Calculated properties

Q: What does WC give for W3Al (space group Immm)?
A: The electronic density of states near the Fermi level (within about 0.4 eV) is 0.617 states/eV per atom.

Q: What does PBE give for TiTaAl4 (space group Amm2)?
A: The electronic density of states near the Fermi level (within about 0.4 eV) is 0.438 states/eV per atom.

Q: What does PBEsol give for Al substituting for Si (12-fold site) in titanium disilicide (space group C2/c) (on 1 of 20 sublattice sites)?
A: The electronic density of states near the Fermi level (within about 0.4 eV) is 0.274 states/eV per atom.

Task: estimate the optB86b-vdW result for HfTiN (space group Pmn21).
Answer: electronic density of states near the Fermi level (within about 0.4 eV) 0.508 states/eV per atom

Task: estimate the rev-vdW-DF2 result for WTaTe4 (space group P-6m2).
Answer: electronic density of states near the Fermi level (within about 0.4 eV) 0.450 states/eV per atom

Task: estimate the PBE result for Co substituting for In in spinel iron thioindate (dopant: Co, 12.5%).
Answer: electronic density of states near the Fermi level (within about 0.4 eV) 0.420 states/eV per atom, near-E_F spin polarization -82.07 %, total magnetic moment per cell 16 Bohr magnetons and maximum local spin moment 3.279 Bohr magnetons

Q: What does PBE give for a neutral Si-on-C antisite defect (site 8 of 8) in MoSi3C4 (space group Cm) (32-atom supercell)?
A: The electronic density of states near the Fermi level (within about 0.4 eV) is 0.229 states/eV per atom.

Q: What does r2SCAN give for In substituting for Sn in a sheet of stannous oxide (dopant: In, 12.5%) (remark: doubtful: the average over energy may be far from the value at the Fermi level itself, and can even change the other way)?
A: The electronic density of states near the Fermi level (within about 0.4 eV) is 0.180 states/eV per atom.

Task: estimate the PBEsol result for Si3GeSn2 (space group P3m1).
Answer: electronic density of states near the Fermi level (within about 0.4 eV) 0.093 states/eV per atom

Task: estimate the r2SCAN result for S substituting for C (next to 3 Ge and 1 Si) in GeSi3C (space group P1) (on 1 of 6 sublattice sites).
Answer: electronic density of states near the Fermi level (within about 0.4 eV) 0.132 states/eV per atom

Q: What does MS2 give for CaCu2Pt3 (space group Cmmm)?
A: The electronic density of states near the Fermi level (within about 0.4 eV) is 0.607 states/eV per atom.

Q: What does MS2 give for Pd5AuAl9 (space group C2/m) (close dopant pair)?
A: The electronic density of states near the Fermi level (within about 0.4 eV) is 0.222 states/eV per atom.

Q: What does WC give for a neutral vacancy on the B sublattice in NaPt3B (space group P6/mmm) (30-atom supercell)?
A: The electronic density of states near the Fermi level (within about 0.4 eV) is 0.359 states/eV per atom.

Task: estimate the PBEsol result for Ga substituting for Ge (next to 1 Si and 3 Sn) in ordered Sn0.25Ge0.375Si0.375 (space group R3m) (dopant: Ga, 16.7%).
Answer: electronic density of states near the Fermi level (within about 0.4 eV) 0.137 states/eV per atom

Q: What does WC give for a neutral vacancy on the Sn sublattice in Rh2CdSn (space group Fm-3m) (32-atom supercell) (remark: doubtful)?
A: The electronic density of states near the Fermi level (within about 0.4 eV) is 0.356 states/eV per atom.

Q: What does SCAN give for CuPdSn8 (space group C222)?
A: The electronic density of states near the Fermi level (within about 0.4 eV) is 0.383 states/eV per atom.

Q: What does vdW-DF2 give for CSi3 (space group P3m1)?
A: The electronic density of states near the Fermi level (within about 0.4 eV) is 0.182 states/eV per atom.

Q: What does r2SCAN give for WGe2SiO8 (space group Immm)?
A: The electronic density of states near the Fermi level (within about 0.4 eV) is 0.185 states/eV per atom.

Q: What does r2SCAN+D3(BJ) give for ordered Ga2SeS0.5Te1.5 (space group Cm)?
A: The electronic density of states near the Fermi level (within about 0.4 eV) is 0.214 states/eV per atom.

Q: What does PBE+D4 give for Si substituting for As (site 2 of 2) in ordered GaP0.25As0.5Sb0.25 (space group R3m) (dopant: Si, 12.5%)?
A: The electronic density of states near the Fermi level (within about 0.4 eV) is 0.086 states/eV per atom.

Task: estimate the PBE result for SnW2MoS8 (space group P3m1).
Answer: electronic density of states near the Fermi level (within about 0.4 eV) 0.087 states/eV per atom

Task: estimate the PBEsol result for LiFeSTe (space group P3m1).
Answer: electronic density of states near the Fermi level (within about 0.4 eV) 0.659 states/eV per atom

Task: estimate the rev-vdW-DF2 result for NbMoC2 (space group P-3m1).
Answer: electronic density of states near the Fermi level (within about 0.4 eV) 0.617 states/eV per atom

Task: estimate the r2SCAN result for sudburyite (palladium monoantimonide) (space group P63/mmc).
Answer: electronic density of states near the Fermi level (within about 0.4 eV) 0.430 states/eV per atom